Computed values

| formula | space group | functional | remark | ΔE<sub>mix</sub> vs. F-43m HfAuAgZn and F-43m ZrAuAgZn [meV/atom] |
|---|---|---|---|---|
| Zn<sub>3</sub>Ag<sub>3</sub>Au<sub>3</sub>Zr<sub>2</sub>Hf | #44 | r2SCAN+D3(BJ)-ATM | doubtful: it includes the strain energy of another functional's geometry | -0.454 |